Formula  Functional  Specific interfacial energy [J m⁻²]
Ho on AlGaSb2(001)  DFT (r2SCAN)  -2.29
PtGe2 on SiGe(110)  DFT (r2SCAN)  0.58
interface between TaB and Si(111)  DFT (r2SCAN)  1.86
interface between C49-TiSi2 and Si(110), with segregated B  DFT (r2SCAN)  1.32
interface between PtGe and 6H-SiC(0001)  DFT (r2SCAN)  1.29
ZrCr2 on AlN(0001)  DFT (r2SCAN)  2.34
ScRh3 on AlGaN2(000-1)  DFT (r2SCAN)  0.56
interface between Ni3Si and Ge(111)  DFT (r2SCAN)  0.84
interface between TiSi and ZnS(001)  DFT (r2SCAN)  0.21
Ni2Si on Si(001), with segregated Al  DFT (r2SCAN)  1.14
Pd2B on Si(110)  DFT (r2SCAN)  -0.05
ScSb on c-BN(110)  DFT (r2SCAN)  3.10
Pt3Ga on SiGe(110)  DFT (r2SCAN)  -0.80
interface between Mo2N and InP(110)  DFT (r2SCAN)  1.19
La on AlGaSb2(001)  DFT (r2SCAN)  -3.13
interface between PdIn and InGaP2(110)  DFT (r2SCAN)  0.74
interface between Er3Si5 and BeTe(001)  DFT (r2SCAN)  -0.42
interface between TiAl and Si(110)  DFT (r2SCAN)  0.19
interface between TiNi and Ge(110)  DFT (r2SCAN)  0.42
Sc3CoC4 on BeTe(001)  DFT (r2SCAN)  0.10
interface between Zr5Si3 and Si(110), with segregated As  DFT (r2SCAN)  0.71
interface between Sc3CoC4 and c-BN(001)  DFT (r2SCAN)  2.05
interface between PdCu3 and diamond(110)  DFT (r2SCAN)  4.23
VP4 on ZnO(0001)  DFT (r2SCAN)  1.07
ZrPd3 on O-terminated diamond(001)  DFT (r2SCAN)  -1.99
interface between Mg2Au and Si(001)  DFT (r2SCAN)  0.86
interface between GdSi and BeTe(001)  DFT (r2SCAN)  -0.03
interface between PdSn4 and AlGaN2(000-1)  DFT (r2SCAN)  1.72
Ti on Ga2AsSb(110)  DFT (r2SCAN)  -0.82
interface between Hf2Ni and N-terminated diamond(001)  DFT (r2SCAN)  1.54
interface between TiNi and β-Ga2O3(-201)  DFT (r2SCAN)  -1.58
interface between WNi4 and 3C-SiC(001)  DFT (r2SCAN)  1.28